DFT results

r2SCAN+rVV10 predicts that reconstructed SiO2 (α-cristobalite) (101) with NH2, after adsorbing 2.5 HF per nm² (cell area 1.63 nm²) (remark: from a provisional projection; the surface is metastable, as it has a lower form) has a pre-modification mean ICOHP of the back bonds to O that survive, at surface Si that becomes bonded to 1 added F of -8.87 eV and a mean ICOHP of the intact Si–O back bonds after modification, for surface Si bonded to 1 added F of -9.18 eV.

HSE06+D3(BJ)//r2SCAN+rVV10 predicts that an isolated Mg atom adsorbed on diamond(111) capped by a full monolayer of H, one per top C atom (remark: the same calculation in r2SCAN+rVV10 missed its lab check on metal adatoms) has an energy of adsorption from the free atom (negative for stable adsorption) of -0.247 eV.

transition-state theory with Eckart tunneling on ωB97M-V//ωB97X-D3(BJ) gives the protolytic cleavage of a ligand from HfI4 by (CH3)2NNH2 yielding Hf(CH3N(CH3)NH)I3 and HI in the gas phase (remark: this method missed its lab check on rates) a common logarithm of the high-pressure limiting rate coefficient in cm³ molecule⁻¹ s⁻¹ at 100 °C of -15.8, a common logarithm of the high-pressure limiting rate coefficient in cm³ molecule⁻¹ s⁻¹ at 200 °C of -15.7, a common logarithm of the high-pressure limiting rate coefficient in cm³ molecule⁻¹ s⁻¹ at 300 °C of -15.6 and a common logarithm of the high-pressure limiting rate coefficient in cm³ molecule⁻¹ s⁻¹ at 400 °C of -15.5.

hybrid DFT (HSE06) predicts that a Si vacancy with added H near the interface of HfO2 on Si(001) (3.1 Å into the Si from interface 1, the upper (001) face of Si against HfO2) (remark: one site in one model) has a net spin magnetic moment in charge state 0 of 1 μ_B, a length of the shortest bond formed by the H atom, with Si, charge state 0 of 1.496 Å, an intrinsic atomic orbital (IAO) partial charge of H in charge state 0 of -0.09 e and a peak single-atom spin from Hirshfeld population analysis, on Si, in the 0 charge state of 0.57 μ_B.

r2SCAN with a full core hole gives an O atom (of a hydroxyl; neighbours In at 2.23 Å (which has 6 O), In at 2.26 Å (5 O), In at 2.40 Å (6 O); H at 0.984 Å; 0.98 Å from the defect) at interstitial H (charge +1; as a hydroxyl; nearest metals Ga at 2.5 Å, In at 2.6 Å, In at 2.6 Å, In at 2.8 Å and Zn at 3.2 Å) in amorphous 2:3:1 indium-gallium-zinc oxide (remark: such values missed their lab check; a learned potential made the glass; includes a lasting rearrangement of the glass) a change in oxygen K-edge X-ray absorption onset energy from that of the same atom without the defect of 2.45 eV and an E_centroid(with defect) − E_centroid(without defect) for the same atom's O K-edge absorption of 0.54 eV.

DFT (r2SCAN) predicts that an O atom (bonded to 1 In, 1 Ga and 1 Zn; 3.09 Å from the defect) at an O vacancy with one H 2.4 Å away (charge -1; as H on metal; the missing O was bonded to 1 Ga and 2 Zn; the metals nearest to the vacant site are Zn at 1.5 Å, Ga at 1.6 Å, Zn at 1.6 Å, Zn at 3.5 Å and Ga at 3.6 Å) in low-density amorphous structure of InGaZnO4 at 5.24 grams per cubic centimetre (remark: not checked against measurements; a learned potential made the glass; metals trap two of the electrons, and in HSE06 such forms are almost never as stable as charge +1; without the cell's charged background, about 0.2 eV higher per unit of positive charge; with the core hole its sign may differ) has an O 1s binding energy shift without final-state effects, relative to the O average in the defect-free film of -0.11 eV and an initial-state contribution to the O 1s binding energy shift, referenced to the same atom with no defect present of -0.06 eV.

harmonic transition-state theory on r2SCAN+rVV10//rev-vdW-DF2 predicts that the reaction Pt(CH3)2(Cp)* → Pt(CH3)(Cp)* + CH3* on Si-terminated PtSi(011) (axes b < a < c) (remark: the same calculation in rev-vdW-DF2 missed its lab check on barriers) has a log10(k1/s⁻¹), forward step, T = 200 °C of 7.6, a log10(k1/s⁻¹), forward step, T = 300 °C of 8.5 and a log10(k1/s⁻¹), forward step, T = 400 °C of 9.1.

r2SCAN+rVV10//rev-vdW-DF2 gives the reaction Ru(acac)2(CO)2* → Ru(acac)(CO)2* + acac* on Al-terminated RuAl(100) precovered with 4.3 C2H5 per nm² (1.61 nm² cell, acac: acetylacetonate) (remark: the same calculation in rev-vdW-DF2 missed its lab check on clean surfaces' barriers; only an estimate, as no saddle converged) a transition-state energy relative to the adsorbed reactant of 0.73 eV.

r2SCAN on r2SCAN+rVV10 geometries gives a free-standing (111) film of 6 cation layers cut from polar orthorhombic (Pca21) Hf0.5Zr0.5O2 (polar axis c, Hf and Zr in alternate planes, 1×2 cell, with 2 × (OH⁻ added on the positive face and H⁺ added on the negative face), doped with 1 Si for Hf per 91 Å² cell, dopants in the outermost cation layer at the polarization's negative face) (remark: not checked against measurements) a Si incorporation energy with uptake of α-cristobalite SiO2 and release of monoclinic HfO2 of 0.656 eV per Si.

HSE06 ΔSCF on r2SCAN+rVV10 geometries gives an F atom (in F4Ta; bonded to Ta; one of 2 alike) of reacted TaF5 (split into F4Ta (on Hf and O) and F (on Hf)) on bare m-HfO2(-111) surface (0.76 nm⁻² coverage) (remark: not checked against measurements; other products may be lower) a ΔBE F 1s vs. gaseous TaF5 reference averaged over 5 F atoms bonded to Ta of -3.16 eV.

hybrid DFT (HSE06) predicts that interstitial O near the interface of Al2O3 on GaN(0001) (2.2 Å into the GaN from interface 1, the Ga face, (0001), of GaN against Al2O3, bonded to 4 Ga at charge +2, bonded to 3 Ga at charge -2) (remark: one site in one model; includes a wider rearrangement of the stack; the defect moves or rebonds away from this site; its depth differs with its charge; this method missed its lab check; includes rebonding) has a vertical charge transition level above the GaN VBM (charge +2 → +1) of 2.50 eV, a Franck-Condon relaxation energy in charge state +1 after the vertical transition from +2 of 1.54 eV and a mass-weighted structural difference between the equilibrium geometries in charge states +2 and +1 of 19.8 amu^½ Å.

HSE06 + one-dimensional multiphonon theory predicts that a substitutional indium impurity next to a substitutional aluminum impurity in c-silicon (spin magnetic moments of 0 and 1 μB in charge states 0 and -1, respectively) (remark: from an extrapolated curve; such values missed their lab check badly, and real capture can be far faster) has an electron-capture cross section of the 0 charge state at room temperature, direct multiphonon process of 3.8e-17 cm², an electron-capture cross section of the 0 charge state at 150 K, direct multiphonon process of 1.9e-17 cm², an electron-capture cross section of the 0 charge state at 450 K, direct multiphonon process of 4.8e-17 cm², a direct multiphonon rate coefficient for electron capture at room temperature into the defect with initial charge q = 0 of 8e-10 cm³/s and a thermal activation energy of σn near 300 K, electron capture at q = 0 of 0.02 eV.

DFT (LDA) gives the SnS-type monolayer Ge2SSe with Ge and S in the upper half and Ge and Se in the lower half (uniform polarization switching, lattice not relaxed along the path) (remark: not checked against measurements) an energy barrier for polarization reversal of 51.52 meV per 4-atom cell.

DFT (r2SCAN) predicts that tetragonal copper dialuminide (I4/mcm, tetragonal) (C16-type, sheared along [001] on the (110) plane, remaining stresses relaxed to zero) has a shear-induced dilatation at 21% shear strain of 2.2 % and a shear-induced dilatation at 22.8% shear strain of 2.6 %.

transition-state theory on RPBE with r2SCAN+rVV10's prefactor predicts that a single Si adatom on Cu(110) (remark: the same calculation in r2SCAN+rVV10 missed its lab check on barriers) has a single-path hopping rate in the most favorable direction at 25 °C of 2.1e+07 s⁻¹, a single-path hopping rate in the most favorable direction at 100 °C of 2.4e+08 s⁻¹, a single-path hopping rate in the most favorable direction at 250 °C of 4e+09 s⁻¹ and a single-path hopping rate in the most favorable direction at 400 °C of 1.9e+10 s⁻¹.

DFT (r2SCAN) gives interstitial oxygen next to yttrium incorporated on the lanthanum sublattice in hexagonal lanthanum oxide (charge +2, at a 4-fold site of O, C1 symmetry, local vibrational mode: the 2nd highest of 2) (remark: its lab check passed, but had no case like this; the structure may be metastable in r2SCAN) a ¹⁶O → ¹⁸O isotope shift of the harmonic frequency (both defect O atoms substituted) of -25.6 cm^-1.

DFT (LDA) predicts that a parallel GaSe bilayer in AbbA AbbA stacking (under -2% biaxial strain, stacking listed bottom to top, anions in uppercase) (remark: not checked against measurements) has a total energy relative to the AbbA BccB-stacked bilayer of 51.16 meV per unit cell and a van der Waals gap (distance between facing atomic planes) of 3.833 Å.

r2SCAN ΔSCF predicts that a gallium vacancy defect next to indium incorporated on the gallium sublattice in wurtzite gallium nitride (P6_3mc, hexagonal) (charge -3, atom: N with 2 Ga at 1.84 Å and 1 In at 2.03 Å, 2.0 Å from the defect) (remark: such values missed their lab check) has a N 1s BE shift vs. pristine crystal of -2.65 eV, an initial-state N 1s binding-energy shift with respect to the pristine crystal of -2.59 eV and a screening contribution to the N 1s binding-energy shift with respect to the pristine crystal of -0.06 eV.

LAK on r2SCAN geometries gives In2O3 (Ia-3) with P on 3.12% of the In sites (9.5×10²⁰ cm⁻³) (periodic array of neutral dopants, site beside 6 O, at the undoped r2SCAN lattice, site symmetry 2, no spin-orbit coupling) (remark: not checked against measurements) a calculated undoped host band gap of 1.913 eV.

r2SCAN+rVV10 gives a lone Ga adatom on bare anatase TiO2(101) a d_min(adatom–O) at the lowest-energy adsorption site of 2.14 Å, a perpendicular height over the clean surface's highest atom, in the most favorable site of 1.06 Å, a net Bader charge at the lowest-energy adsorption site of 0.79 e and an abs(μ_spin) on the adatom (Hirshfeld, lowest site) of 0.00 μ_B.

rev-vdW-DF2 predicts that Zr(CH3CH(CH2)CH3)I3 adsorbed on Al-terminated D023-ZrAl3(110) has a shortest Zr-Al distance (adsorbate Zr, surface Al) of 2.91 Å, a shortest Zr_ads–Zr_surf distance of 3.02 Å, a shortest C-Al distance (adsorbate C, surface Al) of 2.20 Å, a shortest I-Al distance (adsorbate I, surface Al) of 2.74 Å, an internal Zr-C bond length of the adsorbate of 2.48 Å and an internal Zr-H bond length of the adsorbate of 2.21 Å.

r2SCAN+rVV10 predicts that wurtzite Al0.75Sc0.25N with Si on 6.25% of the cation sites and compensating vacancies on 2.08% of the cation sites ((0001) film at -3% biaxial strain, one quasi-random Al32Sc12Si3N48 cell, uniform polarization reversal through the layered hexagonal structure) has a transition-state cell volume normalised by the number of cation sites of 19.86 Å3, a c/a at the transition state of 1.516 and a calculated bandgap (at the transition state) of 2.50 eV.

hybrid DFT (HSE06) predicts that a Si vacancy near the SiO2/Si0.75Ge0.25(110) interface (Si0.75Ge0.25 strained to Si) (distance into Si0.75Ge0.25 from interface 1: 8.7 Å, first coordination shell of 3 Ge and 1 Si) (remark: one site in one model) has a net spin magnetic moment in charge state 0 of 0.00 μ_B and a smallest Si-Ge spacing across the vacancy for defect charge 0 of 2.85 Å.

RPBE//r2SCAN+rVV10 predicts that the etch step *OH + *OH → *O + H2O(g) (H2O forming from OH and a neighbouring OH; once the site has reacted with 2 HBr) on bare NiO(100) (1.38 nm² cell) (remark: not checked against measurements; no Hubbard U; the initial surface may have a lower form) has a ΔE‡ of 0.83 eV and an Ea,rev (from the adsorbed products) of 0.12 eV.